HfO2:Sr (Pca2₁, 6.25% cation-site substitution, 3.12% of O sites vacant for charge balance), clamped to the polar phase's (001) plane at -2% biaxial strain, in its own lowest orientation, one quasi-random Hf30Sr2O62 cell by r²SCAN+rVV10 → average Bader charge of Sr 1.59 e, average Bader charge of Hf 2.72 e, average Bader charge of O -1.37 e